Calculated properties

Q: What does binary-encounter-Bethe (BEB) theory on G0W0 levels//ωB97X-D3(BJ) give for gaseous IrI(CO) (name: carbonyliodoiridium) (remark: not checked against measurements; a ground state's spin is unsure)?
A: The peak total electron-impact ionization cross section is 14.9 Å² and the electron energy at the peak of the ionization cross section is 66 eV.

Q: What does r²SCAN give for a H interstitial in MgO (magnesium monoxide) (net spin 1 μB at charge 0 and 0 μB at charge -1) (remark: one charge is never the lowest (negative U); such barriers missed their lab check, and real ones can be far lower)?
A: The classical capture barrier from the configuration-coordinate curves (electron capture at charge 0) is 0.01 eV, the Marcus capture barrier (electron capture at charge 0) is 0.02 eV, the classical capture barrier from the configuration-coordinate curves (hole capture at charge -1) is 0.68 eV and the Marcus capture barrier (hole capture at charge -1) is 0.39 eV.

Q: What does binary-encounter-Bethe (BEB) theory on G0W0 levels//ωB97X-D3(BJ) give for gaseous WO2H(OiPr) (name: hydrido(isopropoxo)dioxotungsten) (remark: not checked against measurements)?
A: The total electron-impact ionization cross section at 100 eV is 17.5 Å², the total electron-impact ionization cross section at 200 eV is 14.5 Å², the total electron-impact ionization cross section at 500 eV is 8.81 Å² and the total electron-impact ionization cross section at 1000 eV is 5.41 Å².

Task: estimate the BEEF-vdW on rescaled rev-vdW-DF2 geometries result for F in-diffusion at Si-terminated PtSi(011) (axes b < a < c, 1.3 F atoms/nm², from its most stable site on the surface to that up to 2.37 Å deep) (remark: not checked against measurements; the saddle leads to a state with a displaced host atom).
Answer: overall barrier (without zero-point energy) 4.39 eV

Q: What does GGA-PBEsol give for the bcc Mo(110) / 4 atomic planes of CsCl-type NiAl(110) / bcc Mo(110) junction (listed from the bottom up, matched at 6:4:6 surface cells, strained by up to 3.1%, each crystal's close-packed rows turned from the last one's by 16° then 16°) (remark: the same calculation in r2SCAN missed its lab check; an idealized interface)?
A: The work of adhesion (between the NiAl and the upper Mo) is 3.88 J/m².

Q: What does TASK give for hydrogen interstitial close to the amorphous La2O3/amorphous HfO2 interface (0.7 Å into the amorphous La2O3 from interface 1, bonded to 1 O at charge +1, bonded to 1 Hf + 2 La at charge -1) (remark: one site in one model; a metastable level in HSE06; not converged with the cell's size; the same calculation in HSE06 missed its lab check)?
A: The transition level above valence band of amorphous La2O3 (0/-1) is 0.42 eV.

Task: estimate the LDA on r²SCAN+rVV10 geometries result for a free-standing (100) slab of antipolar orthorhombic (Pbca) Hf0.5Zr0.5O2 with 6 cation layers (indexed on a 10.0 × 5.2 × 5.1 Å cell, Hf and Zr in alternate planes, with 3 H2O taken up on each face per 27 Å² cell) (remark: the same calculation in r2SCAN+rVV10 missed its lab check; the bare film is only metastable).
Answer: energy change from the bare film (per H2O taken up, negative if favorable) -1.695 eV

Task: estimate the r²SCAN+rVV10 result for o-HfO2 (Pca2_1) anion-codoped with N (1.56% of the anion sites) and F (1.56% of the anion sites) (stress-free, Hf32O62NF cell, uniform polarization reversal with the polar and spacer layers swapping roles) (remark: not checked against measurements; another path to the same state is lower).
Answer: switching barrier 102.9 meV per formula unit

Task: estimate the r²SCAN ΔSCF on r²SCAN+rVV10 geometries result for a surface O atom (bonded to H and Hf, and to Si of the adsorbate; 0.2 Å above the adsorbate-free surface's top heavy atom) beside intact adsorbed SiCl2 on hydroxylated monoclinic HfO2(-111) surface (2.3 terminal OH/nm², 2.3 bridging OH/nm²) (coverage 0.76 per nm²) (remark: its lab check passed, but had no case like this; at best metastable, as a reacted form is lower).
Answer: core-level O 1s binding energy (from the vacuum level of the adsorbate-free surface, calibrated to one measured line) 537.54 eV, core-level O 1s binding-energy shift (relative to the substrate's own line) 2.33 eV, initial-state part of the O 1s shift (relative to the substrate's own line) 1.32 eV and final-state (screening) part of the O 1s shift (relative to the substrate's own line) 1.01 eV

Task: estimate the r²SCAN with HSE06 band edges result for S on O's site in α-Ga2O3 (R-3c) (remark: a further charge may be stable).
Answer: highest stable charge 6 e and lowest stable charge 0.00 e

Q: What does optB88-vdW//rev-vdW-DF2 give for the reaction CCHCHCHC* → CCHCHCC* + H* on Al/Co-terminated CoAl(110) precovered with 13.2 Al per nm² (0.91 nm² cell) (remark: not checked against measurements; the surface itself rearranges)?
A: The reaction energy (each species adsorbed separately) is 0.31 eV.

Q: What does RPBE give for Ge at the Ir Σ3 (112)[1-10] symmetric tilt GB (fcc) (one solute atom per 0.72 nm²) (remark: only its sign in r2SCAN was checked against measurements)?
A: The Rice-Wang change in the work of separation per solute atom (negative if embrittling) (solute at its most stable site on either fracture surface) is -1.84 eV.

Q: What does PBEsol ΔSCF on r²SCAN geometries give for a Hf atom (bonded to 5 O at 1.94 to 2.25 Å and 1 H at 2.21 Å; bonded to the added H; 3.0 Å into the monoclinic HfO2(010) from the electrode's outer plane) at H on O's site (2.0 Å into the monoclinic HfO2(010) from the electrode's outer plane) in a stack of O-enriched TiN(001)/monoclinic HfO2(010)/TiN(001) heterostructure (O excess of 3.7 nm⁻²) (remark: atoms' shifts narrowly missed their lab check; one small model of the interface; the frozen core made Hf's shifts 21% too large in test molecules)?
A: The core-level Hf 4f binding-energy shift (relative to the same atom without the defect) is 0.03 eV, the initial-state part of the Hf 4f shift (relative to the same atom without the defect) is 0.15 eV and the final-state (screening) part of the Hf 4f shift (relative to the same atom without the defect) is -0.12 eV.

Task: estimate the rev-vdW-DF2 result for the band of the rock of CH3 bonded to Si (the highest in wavenumber of 3 such; 3 modes per cell) at the reacting site after the step N-H* + SiMe3(NMe2) → N-SiMe3* + HNMe2 on β-Si3N4(10-10) with 4.5 NH2 and 4.5 NH per nm² (1.3 nm² cell) (remark: not checked against measurements; the product may have lower forms).
Answer: infrared intensity (per cell, field normal to the surface) 38 km/mol

Task: estimate the HSE06 on r²SCAN geometries result for an O atom (bonded to 2 In and 2 Zn; 2.79 Å from the defect) at an O vacancy with one H 3.7 Å away (charge +1; as H on metal; the missing O was bonded to 3 In and 2 Zn; the metals nearest to the vacant site are Zn at 2.2 Å, In at 2.2 Å, In at 2.3 Å, In at 2.5 Å and Zn at 2.5 Å) in amorphous In-Ga-Zn oxide (In:Ga:Zn = 2:1:3) (remark: such values missed their lab check; a learned potential made the glass).
Answer: quadrupole coupling C_Q of ¹⁷O -3.41 MHz

Task: estimate the r²SCAN with HSE06 band edges result for Ga-site Hf in Ga3AlP4 (P-43m, cubic) (an ordered alloy, in the growth that favours it most, with chemical potentials relative to the elements of -1.82 eV for Hf and 0 eV for Ga) (remark: not checked against measurements).
Answer: formation energy with Fermi level at valence band top (charge +1) 1.23 eV, formation energy with Fermi level at valence band top (charge -1) 5.13 eV and formation energy with Fermi level in mid gap 2.37 eV

Task: estimate the B3LYP-D4/C-PCM result for aqueous H2O2 oxidation of Si–H in Si(OSiH3)2(SiH3)-H with NH3 present, a native-oxide-on-silicon cluster model (3 further explicit waters, etchant at 1 mol/L, its parts already together, multistep oxidation) (remark: this method missed its lab check).
Answer: Gibbs energy rise at 25 °C (between the two points that set ωB97M-V's barrier) 67.7 kJ/mol

Task: estimate the r²SCAN result for a Ga atom (bonded to 4 O; 3.87 Å from the defect) at an O vacancy holding one H (charge -1; as H on metal; the missing O was bonded to 3 Ga; nearest metals Ga at 1.7 Å, Ga at 1.8 Å, Ga at 2.2 Å, In at 3.2 Å and Ga at 3.4 Å) in a-In-Ga-O (cation ratio In:Ga = 1:5) (remark: such values missed their lab check; a learned potential made the glass; metals trap two of the electrons, and in HSE06 such forms are almost never as stable as charge +1).
Answer: quadrupole coupling C_Q of ⁷¹Ga 20.3 MHz and field-gradient asymmetry η 0.43

Q: What does B3LYP-D4/C-PCM give for the first intermediate in the aqueous cleavage of the Si-C bond of SiF3-CH2Cl (a cluster model of a low-k film, as made or after a plasma) by HF2⁻ (3 further explicit waters, etchant at 1 mol/L, associative path; at this point: adduct)?
A: The Si-C distance (bond to the leaving group) is 1.889 Å.

Q: What does PBEsol + non-self-consistent spin-orbit coupling on rescaled r²SCAN geometries give for a free-standing 0.74 nm diameter [111] nanowire of Mo3Al (Pm-3n) (24 atoms per repeat, as Al6Mo18, 300 K, current along the wire) (remark: not checked against measurements; functionals differ widely on its moments)?
A: The ballistic conductance (Fermi level shifted by -0.2 eV) is 3.53 G₀, the ballistic conductance (Fermi level shifted by -0.1 eV) is 3.79 G₀, the ballistic conductance (Fermi level shifted by +0.1 eV) is 4.59 G₀ and the ballistic conductance (Fermi level shifted by +0.2 eV) is 3.26 G₀.

Q: What does HSE06 on r²SCAN+rVV10 geometries give for polar o-Hf0.75Zr0.25O2 with 3.12% of the cations replaced by Mg and 1.56% of the O sites left vacant as compensation (stress-free, one quasi-random Hf23Zr8MgO63 cell, uniform polarization reversal with oxygen crossing the cation planes, through Pbcm)?
A: The calculated band gap (at the transition state) is 5.05 eV.

Task: estimate the PBEsol ΔSCF on r²SCAN+rVV10 geometries result for a C atom (bonded to H, C and N; one of 2 alike) of intact adsorbed 1,3-dimethylimidazol-2-ylidene on OH-terminated anatase TiO2(001) (4.7 terminal OH nm⁻²) (coverage 0.78 per nm²) (remark: not checked against measurements; the real surface's full reconstruction is left out; at best metastable, as a reacted form is lower).
Answer: core-level C 1s binding-energy shift (relative to C bonded to H, C and N in gaseous IMe) 0.43 eV

Q: What does optB88-vdW//rev-vdW-DF2 give for the reaction H2* → 2 H* on Mo(110) precovered with 6.2 I per nm² (1.12 nm² cell) (remark: the same calculation in rev-vdW-DF2 missed its lab check on clean surfaces' barriers)?
A: The activation barrier from the adsorbed reactant is 0.09 eV, the reverse activation barrier from the separately adsorbed products is 1.07 eV, the energy of the transition state relative to the gas-phase reactant is -0.03 eV and the energy of the transition state less that on the clean surface, both relative to the gas is 0.23 eV.

Task: estimate the HSE06-D3(BJ)//r²SCAN+rVV10 result for the reaction F* + H* → HF(g) (recombinative desorption) at the two atoms of one dimer (Ge-F and Sn-H) on otherwise Cl-covered Ge(001) with a (2×1) reconstruction (2.56 nm² cell) (remark: not checked against measurements).
Answer: reaction energy (to the separated products) 1.00 eV, reaction energy (to the adsorbed products, before desorption) 0.48 eV and desorption energy of the gaseous product 0.52 eV